Simulation summary

Q: What does r2SCAN give for CaSc<sub>5</sub>Ga<sub>6</sub> (C2/m)?
A: The interband ε2 (0.5 eV) is 30, the interband ε2 (0.75 eV) is 29, the interband ε2 (1 eV) is 31, the interband ε2 (1.25 eV) is 29, the interband ε2 (1.5 eV) is 28 and the interband ε2 (2 eV) is 23.

Task: estimate the r2SCAN result for Co3Pt (Pmmm).
Answer: interband ε2 (0.5 eV) 83, interband ε2 (0.75 eV) 66, interband ε2 (1 eV) 52, interband ε2 (1.25 eV) 38, interband ε2 (1.5 eV) 30 and interband ε2 (2 eV) 23

Q: What does r2SCAN give for Rh<sub>2</sub>Ga<sub>5</sub> (C2/c)?
A: The interband ε2 (3 eV) is 19 and the interband ε2 (5 eV) is 12.

Task: estimate the r2SCAN result for LaMgSi (Pnma).
Answer: interband ε2 (3 eV) 16 and interband ε2 (5 eV) 6.9

Task: estimate the r2SCAN+rVV10 result for Ag<sub>2</sub>PdCl<sub>5</sub> (Cmcm).
Answer: interband ε2 (3 eV) 1.9 and interband ε2 (5 eV) 2.3

Task: estimate the r2SCAN result for Mg<sub>9</sub>In<sub>2</sub>Ga (P4/mmm).
Answer: interband ε2 (0.5 eV) 57, interband ε2 (0.75 eV) 28, interband ε2 (1 eV) 41, interband ε2 (1.25 eV) 61, interband ε2 (1.5 eV) 34 and interband ε2 (2 eV) 15

Q: What does r2SCAN give for TiPt<sub>9</sub>Zn<sub>2</sub> (P4/mmm)?
A: The interband ε2 (3 eV) is 18 and the interband ε2 (5 eV) is 5.5.

Q: What does r2SCAN give for La<sub>2</sub>Pd<sub>6</sub>As<sub>3</sub> (P-62m)?
A: The interband ε2 (3 eV) is 10 and the interband ε2 (5 eV) is 5.7.

Task: estimate the r2SCAN+rVV10 result for La<sub>3</sub>C<sub>2</sub>Br<sub>3</sub> (C222<sub>1</sub>).
Answer: interband ε2 (0.5 eV) 4.5, interband ε2 (0.75 eV) 5.9, interband ε2 (1 eV) 8.6, interband ε2 (1.25 eV) 8.7, interband ε2 (1.5 eV) 7.5 and interband ε2 (2 eV) 8.0

Task: estimate the r2SCAN result for Ce<sub>2</sub>YRu<sub>2</sub> (C2/c).
Answer: interband ε2 (3 eV) 20 and interband ε2 (5 eV) 9.8

Q: What does r2SCAN give for Hf4GaC2Bi (P-6m2)?
A: The interband ε2 (0.5 eV) is 58, the interband ε2 (0.75 eV) is 48, the interband ε2 (1 eV) is 33, the interband ε2 (1.25 eV) is 28, the interband ε2 (1.5 eV) is 21 and the interband ε2 (2 eV) is 16.

Task: estimate the r2SCAN result for Sc<sub>5</sub>CoPd<sub>4</sub> (P4/mmm).
Answer: interband ε2 (0.5 eV) 36, interband ε2 (0.75 eV) 26, interband ε2 (1 eV) 19, interband ε2 (1.25 eV) 13, interband ε2 (1.5 eV) 9.0 and interband ε2 (2 eV) 7.3